Calculated properties

Compound  Space group  Case  Method  Remark  Theoretical band gap [eV]
TbIr2B2  Fddd  (100) surface, 8.7 Å film  PBEsol  -  0.0
Al2 Cu3 Mo1  C2, no. 5  -  r2SCAN  -  0.0
In2GaN3  P-3m1  -  EV93  -  0.6
Ni5 Ti1  -  (010)-oriented film, thickness: approx. 10 Å  optB86b-vdW  -  0.0
Mn1 N1  I4/m, no. 87  -  PBEsol  -  0.0
Cu1 H2 K1(110) surface  C2/m, no. 12  4.2 Å slab  r2SCAN  -  1.8
WRuCu2  P4/mmm  -  MS-B86bl  -  0.0
LaH2Cl  R-3m  sheet, 1 layer  HSE06+D3  -  3.2
MnFe2Ni  P4mm  -  HSE06  -  0.0
Se8 Ta3 W1  Cm, no. 8  two-dimensional crystal, thickness of 2 layers  HISS  -  0.0
As2 Cs1 In2 O1 Rb1  Cm, no. 8  -  r2SCAN  -  1.3
Au1 Ba2 Mg1(112̄0) surface  R3m, no. 160  9.5 Å slab  PBEsol  -  0.0
As1 Ba2 Bi2 Mg4 Sb1  Cm, no. 8  -  r²SCANh  -  1.4
Nb4 Ti4 Zn1  I4/mmm, no. 139  -  PBEsol  -  0.0
Co1 Pd5(100) surface  Cmmm, no. 65  7.6 Å slab  PBEsol  -  0.0
BiF3  Pnma  (100) surface, 9.8 Å film  r²SCAN+D4  -  5.0
S1 Ti1(110) surface  I4₁md, no. 109  11.3 Å slab  HSE06  -  0.5
F6 Mg1 Sn1(112̄0) surface  R3̄, no. 148  5.3 Å slab  HSE12  doubtful: the cells may differ in a second way, such as a distortion that only some of them made, so their differences needn't come from the stated change  8.3
Bi1 Ge1 Pd1  C2/m, no. 12  -  LDA  -  0.0
Zr5SeO7  R3m  -  MVS  -  0.0
PtCu2Al  C2/m  (010) surface, 5.5 Å film  HSE06  -  0.0
As2 Ba1 Cd1 Sr1(110) surface  Cmc2₁, no. 36  8.7 Å slab  PBEsol+D3(BJ)  -  0.9
Al1 Ge2 La1  P3̄m1, no. 164  -  HSE06  -  0.0
Zr4CoPt  I422  (100) surface, 13.0 Å film  r²SCAN+rVV10  -  0.0